DFT results

Crystal & Symmetry & Functional & Net moment [μB/atom] \\
\hline
LiMg$_2$Ga & Fm$\bar{3}$m, no. 225 & r²SCAN & 0.00 \\